Simulation summary

With HSE06, we obtain for interstitial Fe near the interface of SiO2 on Si(001) (model 2) (1.5 Å into the Si from interface 1, bonded to 4 O at charge +2, bonded to 6 Si at charge -2) (remark: one site in one model; one charge is only metastable; includes a wider rearrangement of the stack; the defect moves or rebonds away from this site; includes rebonding) a vertical charge transition level above the Si VBM (charge -1 → 0) of 0.99 eV, a reorganization energy in the final charge state, q = -1 → 0 of 0.77 eV and a configuration coordinate displacement ΔQ for the 0/-1 transition of 16.0 amu^½ Å.
Calculations on B3-type GaN with cation-site occupancies of 12.5% Ca and 12.5% Ge (fully relaxed Ga$_{36}$Ca$_{6}$Ge$_{6}$N$_{48}$ supercell, one special quasi-random structure) with r²SCAN (remark: not checked against measurements) yield a lattice constant a of 4.581 Å.
Calculations on C on O's site in hexagonal La2O3 (P-3m1) (charge 0, spin 1, on the O site with 6 La at a mean 2.73 Å, about C2h symmetry, nucleus: O with 4 La at 2.37 to 2.43 Å, 3.14 Å from the atom with the most spin, mean of 4 alike) with DD-PBE0 on HSE06 geometries yield a Fermi contact hyperfine coupling a$_{iso}$ of ¹⁷O of -2.10 MHz, an anisotropic ¹⁷O hyperfine coupling constant b (A∥ = a + 2b) of -1.55 MHz, an e²qQ/h for ¹⁷O of -0.47 MHz and a net spin within the atom's Voronoi cell of 0.026 electrons.
Calculations on Si–O bond cleavage in Si(OH)$_{3}$-OGa(OH)$_{2}$(H$_{2}$O) (gallium silicate cluster model) by HF$_{2}$⁻ in aqueous solution (3 additional explicit water molecules, 1 M etchant, associative mechanism, second alternative to the lowest pathway found) with LC-ωPBE-D3(BJ)/SMD//B3LYP-D4 (remark: this method missed its lab check; the metal has fewer neighbors than in many solids, so may react far more easily than its film; the metal may hold too few waters; forms with a further bridge, which can be much lower, were left out) yield a maximum Gibbs energy rise from the reactants or any minimum to a later transition state at 25 °C of 53.1 kJ/mol.
Calculations on Cl on O's site next to Y on Al's site in alpha-Al2O3 (R-3c) (charge +2, spin 1/2, about C1 symmetry, nucleus: Cl with 3 Al at 2.15 to 2.25 Å and 1 Y at 2.55 Å, part of the defect, 6.12 Å from the atom with the most spin) with r2SCAN on HSE06 geometries (remark: the isotropic part lacks core polarization; in a test radical the isotropic part was over 25% off the all-electron value) yield an isotropic part of the ³⁵Cl hyperfine interaction of 0.79 MHz and an A$_{aniso}$(³⁵Cl) (A∥ = A$_{iso}$ + 2A_aniso) of 0.93 MHz.
Calculations on an ordered monolayer of the carboxylic acid C5H10O2 (R-COOH → RCOO* + H*, R = butyl, H* on a surface anion) on unmodified GaN (10$\bar{1}$0) surface (coverage 4.06 molecules nm⁻², 2 per surface cell) with rev-vdW-DF2 (remark: not checked against measurements) yield a ΔE$_{rxn}$ per molecule (vs uncoated surface + gas, negative if favourable) of -3.37 eV and an area-normalised energy of reaction between the uncoated substrate and the vapour (negative when exothermic) of -13.7 eV/nm².
Calculations on pyridine adsorbed on bare amorphous HfO2 (molecular adsorbate, areal density 0.84 nm⁻²) with r2SCAN+rVV10 (remark: one small patch, and a learned potential made the glass) yield a deformation energy of the surface of 0.27 eV, an adsorbate preparation energy of 0.03 eV, an adsorbate-surface interaction energy relative to the deformed fragments of -2.21 eV and a non-local dispersion part of the adsorption energy of -0.33 eV.
With ωB97M-V/SMD//B3LYP-D4, we obtain for Si–N bond cleavage by aqueous HF$_{2}$⁻ in the silicon nitride cluster model SiF$_{3}$-N(SiH$_{3}$)$_{2}$ (cluster-continuum, 1 added explicit waters, etchant at 1 M, addition–elimination via an adduct) (remark: this method missed its lab check; with so few waters the barrier may be far off; ωB97M-V's Si-N barriers are far below those from measured etch rates) a gas-phase electronic contribution to ΔG‡ at 25 °C of 39.0 kJ/mol, a continuum solvation correction ΔΔG_solv to the free-energy barrier at 25 °C of 1.7 kJ/mol, a ΔZPVE term in ΔG‡ (25 °C) of -1.2 kJ/mol, a thermal enthalpy correction to ΔG‡ (excluding ZPE) at 25 °C of -2.0 kJ/mol and an activation entropy term −TΔS‡ at 25 °C of 8.4 kJ/mol.
With r2SCAN+rVV10, we obtain for a short-circuited VN(001)/PbTiO$_{3}$(001)/VN(001) heterostructure with PbTiO$_{3}$ in the tetragonal P4mm phase (16 cation planes thick, ending in TiO2 below and PbO above, rock-salt VN strained to fit the film, abrupt single-domain model, polarized toward the top interface, at the interface that the polarization points away from) (remark: not checked against measurements; the electrode is strained by up to 5.3%) an out-of-plane separation Δz between the film's outermost cations and the electrode's terminating plane of 2.38 Å, a buckling of the interfacial electrode plane of 0.39 Å, an areal charge density σ of the nearer electrode half from Bader analysis of 1.51 e/nm², an average net Bader charge of the outermost O in the film of -1.21 e and a maximum protrusion of film oxygen beyond the film's outermost cations of 0.36 Å.
Calculations on one impact of a neutral 25 eV Ne atom on H-terminated Si(100)-(2×1) (one H per dimer atom) (impinging normally, impact parameters 1.92 Å (Si, 1.2 Å below the top) and 0.14 Å (Si, 2.5 Å below the top), slab 0 K, at the peak-force instant for the projectile) with PBEsol on r2SCAN geometries (remark: not checked against measurements; one trajectory, not a mean) yield a potential energy with respect to the substrate at rest and the projectile at infinite separation of 15.64 eV.
Calculations on an O atom (neighbours In at 2.13 Å (which has 5 O), In at 2.13 Å (5 O), In at 2.26 Å (6 O), In at 2.27 Å (6 O)) in amorphous form of In$_{2}$O$_{3}$ (defect-free, melt-quenched sample 5, broadened by 1 eV, energy scale aligned to the experimental peak of ZnO) with LAK with a full core hole on r2SCAN geometries (remark: such values missed their lab check; a learned potential made the glass) yield an oxygen K-edge XAS onset (0.25 Mb cross-section threshold) of 531.78 eV, a centroid energy of the O K-edge absorption spectrum between 528 and 548 eV of 538.29 eV, an oxygen K-edge absorption peak energy (1st of 3 peaks) of 533.4 eV, a position of the 2nd of 3 oxygen K-edge absorption peaks of 535.5 eV and an E$_{peak}$ (O K-edge absorption, peak 3 of 3) of 537.3 eV.
With r²SCAN, we obtain for an O atom (bonded to 1 In, 1 Ga and 2 Zn; to 1 In and 2 Zn without the defect; 2.61 Å from the defect) at interstitial H (charge -1; as H on metal; nearest metals Zn at 1.6 Å, Zn at 1.7 Å, Ga at 2.5 Å, Zn at 2.5 Å and Ga at 3.0 Å) in a-In–Ga–Zn–O with cation ratio In:Ga:Zn = 2:1:3 (remark: such values missed their lab check; a learned potential made the glass; usually not the lowest form at this charge) an electric quadrupole coupling constant C_Q of the O-17 nucleus of -2.00 MHz and a quadrupole asymmetry parameter η of 0.89.
Calculations on gaseous Ru(C2H4)(CO)4⁻ (doublet, in loosely held pieces, anion of: tetracarbonyl(ethylene)ruthenium) with ωB97X-D3(BJ) yield a zero-point energy correction of 2.267 eV.
Calculations on a Ga atom (bonded to 5 O at 1.85 to 2.07 Å) in In-Ga-O in the amorphous phase (In:Ga at. ratio 1:1) (melt-quench model no. 8, without defects) with r²SCAN (remark: such values missed their lab check; a learned potential made the glass) yield a ⁷¹Ga quadrupole coupling constant (C_Q) of -13.0 MHz and a quadrupole asymmetry parameter η of 0.53.
Calculations on Si solute at the Σ5 (310)[001] STGB in bcc W (GB solute coverage = 1.26 atoms nm⁻²) with PBEsol (remark: the same calculation in r2SCAN missed its lab check) yield a segregation energy at the most stable site, relative to the most stable site in bulk W (negative = bound) of -0.95 eV.
Calculations on an O atom (bonded to 1 In and 3 Zn; 3.56 Å from the defect) at an O vacancy holding one H (charge +1; as H on metal; the missing O was bonded to 4 Zn; nearest metals Zn at 1.9 Å, Zn at 1.9 Å, Zn at 2.0 Å, Zn at 2.5 Å and Zn at 3.5 Å) in In-Zn-O in the amorphous phase (In:Zn at. ratio 1:2) with LAK on r2SCAN geometries (remark: such values missed their lab check; a learned potential made the glass) yield an electric quadrupole coupling constant C_Q of the O-17 nucleus of -1.38 MHz.